Calculated properties

harmonic transition-state theory on RPBE//rev-vdW-DF2 predicts that the reaction NHNH* → 2 NH* on Cu(111) has a log10 of the forward rate coefficient in s⁻¹ at 200 °C of 3.9, a log10 of the forward rate coefficient in s⁻¹ at 300 °C of 5.5, a log10 of the forward rate coefficient in s⁻¹ at 400 °C of 6.5, a 300 °C reverse rate constant per site at unit coverages, log10(k/s⁻¹) of -1.2 and a base-10 logarithm of the reactive sticking coefficient at 300 °C of -10.9.
harmonic transition-state theory on RPBE//rev-vdW-DF2 gives the reaction Mo(CH2CHCH2)Cp(CO)2* → Mo(CH2CHCH2)Cp(CO)* + CO* on Mo(110) precovered with 1.7 CH2CHCH2 per nm² (1.75 nm² of surface per periodic cell) (remark: an adsorbed state may be short-lived; may be too fast, as any rise to the separated fragments isn't counted) a log10 of the forward rate coefficient in s⁻¹ at 200 °C of 10.8, a log10 of the forward rate coefficient in s⁻¹ at 300 °C of 11.2 and a log10 of the forward rate coefficient in s⁻¹ at 400 °C of 11.4.
harmonic transition-state theory on rev-vdW-DF2 gives conversion of surface-bound cyclo[CCCH2CH2CCHCH2CH] to cyclo[CCCH2CH2CCCH2CH] by O adatoms, with OH* as co-product, on Ru(0001) (remark: this method missed its lab check on barriers) a log10 of the forward reaction rate per site in s⁻¹ at unit coverages and 200 °C of 0.1, a log10 of the forward reaction rate per site in s⁻¹ at unit coverages and 300 °C of 2.4, a log10 of the forward reaction rate per site in s⁻¹ at unit coverages and 400 °C of 4.1 and a 300 °C reverse rate constant per site at unit coverages, log10(k/s⁻¹) of 4.9.
harmonic transition-state theory on r²SCAN+rVV10//rev-vdW-DF2 gives O2_ads → 2 O_ads on Rh(111) (CH2CHCH2 precoverage = 2.0 nm⁻²) (1.01 nm² of surface per periodic cell) (remark: the same calculation in rev-vdW-DF2 missed its lab check on clean surfaces' barriers; the slab's lower magnetic state isn't used) a log10 of the forward rate coefficient in s⁻¹ at 200 °C of 11.8, a log10 of the forward rate coefficient in s⁻¹ at 300 °C of 12.0, a log10 of the forward rate coefficient in s⁻¹ at 400 °C of 12.2 and a 300 °C reverse rate constant per site at unit coverages, log10(k/s⁻¹) of -12.8.
harmonic transition-state theory on RPBE//rev-vdW-DF2 predicts that the reaction NiCp2* → Ni(cyclo[CCHCHCHCH])(Cp)* + H* on Ni/Si-terminated NiSi(111) precovered with 2.6 Si per nm² (1.54 nm² of surface per periodic cell) (remark: may be too fast, as any rise to the separated fragments isn't counted) has a log10 of the forward rate coefficient in s⁻¹ at 200 °C of 3.1, a log10 of the forward rate coefficient in s⁻¹ at 300 °C of 5.0, a log10 of the forward rate coefficient in s⁻¹ at 400 °C of 6.4 and a base-10 logarithm of the reactive sticking coefficient at 300 °C of -10.5.
harmonic transition-state theory on rev-vdW-DF2 predicts that the reaction Ir(hfac)(CO)* → Ir(hfac)* + CO* on Ir(211) (hfac: hexafluoroacetylacetonate) (remark: this method missed its lab check on barriers) has a log10 of the forward rate coefficient in s⁻¹ at 200 °C of 11.1, a log10 of the forward rate coefficient in s⁻¹ at 300 °C of 11.5, a log10 of the forward rate coefficient in s⁻¹ at 400 °C of 11.9 and a 300 °C reverse rate constant per site at unit coverages, log10(k/s⁻¹) of 8.2.
harmonic transition-state theory on RPBE//rev-vdW-DF2 gives the reaction Co(tmeda)* → Co(CH3N(CH2)CH2CH2N(CH3)CH3)* + H* on Al/Co-terminated CoAl(110) (tmeda: tetramethylethylenediamine) (remark: may include the slab's own magnetism; the program warned about an electronic state) a log10 of the forward rate coefficient in s⁻¹ at 200 °C of 1.7, a log10 of the forward rate coefficient in s⁻¹ at 300 °C of 3.6 and a log10 of the forward rate coefficient in s⁻¹ at 400 °C of 5.0.
harmonic transition-state theory on optB88-vdW//rev-vdW-DF2 predicts that SiH3SiH2SiH2* → SiH3SiH2* + SiH2* on Si-terminated tetragonal MoSi2(112) (remark: the same calculation in rev-vdW-DF2 missed its lab check on barriers) has a log10 of the forward rate coefficient in s⁻¹ at 200 °C of 5.6, a log10 of the forward rate coefficient in s⁻¹ at 300 °C of 6.8, a log10 of the forward rate coefficient in s⁻¹ at 400 °C of 7.7 and a 300 °C reverse rate constant per site at unit coverages, log10(k/s⁻¹) of 3.1.